r2SCAN ΔSCF on r2SCAN+rVV10 geometries predicts that a C atom (bonded to H, O and 2 C) of intact adsorbed iPrOH on adsorbate-free Co(0001) (coverage = 1.19/nm2) (remark: not checked against measurements) has a core-level C 1s binding-energy shift (relative to C bonded to H, O and 2 C in gaseous iPrOH, after adding the adsorbate-free surface's work function) of -0.87 eV, an initial-state part of the C 1s shift (relative to C bonded to H, O and 2 C in gaseous iPrOH, after adding the adsorbate-free surface's work function) of 1.49 eV and a final-state (screening) part of the C 1s shift (relative to C bonded to H, O and 2 C in gaseous iPrOH, after adding the adsorbate-free surface's work function) of -2.36 eV.
PBE0-D3(BJ) predicts that gaseous AlCl2(hmds) (hmds: bis(trimethylsilyl)amido) has a molecular dipole moment of 2.82 D, an energy of the highest occupied molecular orbital of -7.32 eV, a theoretical ΔE_HOMO-LUMO of 6.73 eV, a ZPVE of 608.6 kJ mol⁻¹, a standard molar entropy at 298 K of 616 J/(mol K) and an ω of the strongest IR band (harmonic) of 996 1/cm.
CCSD(T)//ωB97X-D3(BJ) predicts that the gas-phase dissociative ionization e⁻ + InMe2(OiPr) → InMe2 + OiPr⁺ (rearranged) + 2 e⁻ (remark: not checked against measurements) has a minimum energy thermochemically required for the reaction at 0 K of 9.27 eV.
RPBE//r2SCAN+rVV10 predicts that the etch step (*Si)GeF3 + HF(g) + H2O(g) → *SiH + GeF4(g) + H2O(g) (HF breaking the last Ge-Si back bond, with H2O as the proton's relay; once the site has reacted with 2 HF) on Si0.5Ge0.5(100)-(2×1) with its dimer atoms each bearing one H (initial bond lengths at one Ge site: Ge–F 1.72, 1.74, 1.74 Å, Ge–Si 2.39 Å, cell area 1.22 nm²) (remark: not checked against measurements; one random arrangement of the alloy) has a combined adsorption energy of the two reactant molecules before reaction (negative = exothermic) of -0.27 eV, an E_rxn, isolated reactants to isolated products of -0.22 eV, a reaction energy with products still adsorbed, relative to the separated reactants of 1.16 eV and an E_des of both gaseous products of -1.38 eV.
harmonic transition-state theory on rev-vdW-DF2 predicts that the decomposition of chemisorbed or physisorbed CH2CH to surface-bound CH2C and H on Al/Ni-terminated NiAl(110) (remark: this method missed its lab check on barriers) has a lg(k_fwd/s⁻¹) at 200 °C of 8.8, a lg(k_fwd/s⁻¹) at 300 °C of 9.6, a lg(k_fwd/s⁻¹) at 400 °C of 10.2 and a lg(k_rev/s⁻¹) at 300 °C, site-normalised, unit coverages of 8.0.
LC-ωPBE-D3(BJ)/SMD//B3LYP-D4 predicts that Si–N bond cleavage by HF together with H3O⁺ in the silicon nitride cluster model SiF3-NHSi(OH)3 in aqueous solution (microsolvated by 3 additional H2O, c(preassociated etchant) = 1 mol/L, associative path) (remark: this method missed its lab check) has a reactant-complex free energy at 25 °C, referenced to the free reactants of 23.5 kJ mol⁻¹, a Gibbs free energy of the first transition state (Si-F bond formation and H transfer) relative to the separated reactants at 25 °C of 42.5 kJ mol⁻¹, a Gibbs free energy of the first intermediate (adduct) relative to the separated reactants at 25 °C of 21.3 kJ mol⁻¹, a relative free energy of the second transition structure (H transfer) at 25 °C, with the sum of the isolated reactants set to zero of 27.8 kJ mol⁻¹, a G(INT2, adduct) − G(separated reactants) at 25 °C of -17.5 kJ mol⁻¹ and a ΔG(25 °C) for separated reactants → TS3 (H transfer accompanying Si–O formation) of -5.0 kJ mol⁻¹.
rev-vdW-DF2 gives SiBr4 on an initially clean (100) surface of TiN (coverage 0.86 per nm², reacted: split into SiBr3 (on Ti) and Br (on Ti), 1 Br-Si bond opened) (remark: the same calculation in r2SCAN+rVV10 missed its lab check; other products may be lower) a reaction energy for chemisorption from the gas, with reaction at the surface (negative = exothermic) of -2.78 eV.
DD-RSH-CAM predicts that interstitial N in zinc-blende GaAs (remark: a lower state may be missing; this method missed its lab check) has a highest stable charge q of 1 e and a lowest stable charge state of -1 e.
r2SCAN+rVV10 predicts that interstitial Ti in In4AsP3 (P-43m) (chemically ordered alloy) (remark: the spin is unsure; a lower state may be missing) has a number of unpaired spins in charge state +4 of 0.0, a number of unpaired spins in charge state +3 of 1, a number of unpaired spins in charge state +2 of 2, a number of unpaired spins in charge state +1 of 3, an on-site magnetic moment of Ti in the +3 charge state, integrated over the PAW sphere of 0.71 μB and an on-site magnetic moment of Ti in the +2 charge state, integrated over the PAW sphere of 1.25 μB.
ωB97M-V//r2SCAN+rVV10 predicts that MeCHO adsorbed on amorphous Al2O3 with 7.2 OH per nm² (coverage 0.90 per nm², intact) (remark: not checked against measurements; one small patch, and a learned potential made the glass; the surface is metastable, as it has a lower form; at best metastable, as a reacted form is lower in r2SCAN+rVV10) has an E_ad (negative values indicate attraction to the surface) of -1.08 eV.
r2SCAN ΔSCF on r2SCAN+rVV10 geometries predicts that an O atom (bonded to C and Si of the surface) of reacted atomic O (turned into CH3O (with CH3 from the slab, on Si)) on amorphous SiO2 with 4.1 Si-CH3 per nm² (coverage 0.69 per nm²) (remark: not checked against measurements; one small patch, and a learned potential made the glass; other products may be lower) has an oxygen 1s core-electron binding energy shift (ΔCEBE) from O bonded to 2 H in gaseous H2O of -2.63 eV, an initial-state component of the O 1s binding energy shift with respect to O coordinated by 2 H atoms in gaseous H2O of -0.21 eV and an O 1s BE shift due to final-state effects, referenced to O with 2 bonded H neighbors in H2O vapor of -2.42 eV.
ωB97M-V/SMD//B3LYP-D4 predicts that the oxidative attack of H2O2 together with HCl on the Si–Si bond of the silicon model cluster SiH(SiH3)2-SiH3 in water (3 extra explicit H2O, preassociated etchant at 1 mol/L, concerted oxidation) (remark: this method missed its lab check; the change with temperature is unreliable) has an overall free-energy barrier ΔG‡ (80 °C, largest climb from the reactants or any earlier minimum) of 152.8 kJ mol⁻¹ and a per-bond log10 TST rate (rate in s⁻¹) for 1 M preassociated etchant at T = 80 °C of -9.7.